Computed values

Formula & Symmetry & System & Method & Shortest H–Ga separation, defect charge -2 [Å] & Displacement of H from the lattice site in charge state -2 [Å] \\
\hline
zinc-blende GaP & F-43m & H on P's site & DD-RSH-CAM & 1.63 & 1.10 \\